Computed values

According to r²SCAN + spin-orbit coupling, Na2OsO4 (sodium osmium oxide) (space group P-62m) (remark: The undoped crystal's own electrons and holes change the coefficient by 10 μV/K or more up to 10¹⁹ per cm³ at 600 K and up to 10²⁰ at 900 K, and the second set's often at heavier doping and lower temperature too. Those values hang on the gap, and on giving electrons and holes the same relaxation time. r2SCAN usually makes a gap too narrow. HSE06 gives these bands a gap of 1.79 eV) has an intrinsic carrier concentration n_i at T = 300 K of 2.6e+16 cm^-3, an intrinsic carrier concentration n_i at T = 600 K of 1.1e+19 cm^-3 and an intrinsic carrier concentration n_i at T = 900 K of 9.4e+19 cm^-3.